When rutile PtO2 is calculated with r2SCAN+rVV10, the ΔHf is -0.63 eV/atom. As measured, PtO2 (phase not stated) has a formation enthalpy of -134 kJ/mol, or -0.464 eV/atom (298 K).
When Li2MnTe2 in P-42m is calculated with DFT (r2SCAN), the ΔHf is -0.87 eV/atom.
We ran r2SCAN+rVV10 on K2TeO3 in P-3 and found that its ΔHf is -1.67 eV/atom.
When Fe7CdN2 in P4/mmm is calculated with DFT (r2SCAN), the ΔHf is -0.01 eV/atom.
We ran DFT (r2SCAN) on CaLaBi in I4/mmm and found that its ΔHf is -0.91 eV/atom.
We ran DFT (r2SCAN) on Re7B3 in P6_3mc and found that its ΔHf is -0.24 eV/atom.
We ran DFT (r2SCAN) on K2BeSiS4 in C2 and found that its ΔHf is -1.27 eV/atom.
We ran r2SCAN+rVV10 on EuZnBi2 in I4/mmm and found that its ΔHf is -0.56 eV/atom.
We ran r2SCAN+U on Cs2MnO3 in Cmcm and found that its ΔHf is -1.75 eV/atom.
When ScRh2Be in P4/mmm is calculated with DFT (r2SCAN), the ΔHf is -0.78 eV/atom.
When MgNiRe2O6 in R3 is calculated with r2SCAN+U, the ΔHf is -1.76 eV/atom.
When KCaAs in P-6m2 is calculated with DFT (r2SCAN), the ΔHf is -0.77 eV/atom.